DFT results

* NiMg14CaO16 (Pmmm, orthorhombic): r2SCAN+U net magnetization 0.00 μB per atom
* MnNb2Te4 (C2/m): r²SCAN net magnetization 0.00 μB per atom
* PuLa2O6 (Immm, orthorhombic): r²SCAN net magnetization 0.22 μB per atom
* Cs3UF6 (C2/m): r2SCAN+U net magnetization 0.30 μB per atom